First-principles data

Q: What does MACE-MPA-0 (machine-learned potential) give for the (010) surface of NbWGeSi3 (Amm2) (9.2 Å film)?
A: The surface energy γ is 1.63 J m⁻².

Q: What does rVV10 give for the (0001) surface plane of corundum-type indium(III) oxide (12.1 Å film) (remark: doubtful: it includes the strain energy of another functional's geometry)?
A: The surface energy γ is 1.47 J m⁻².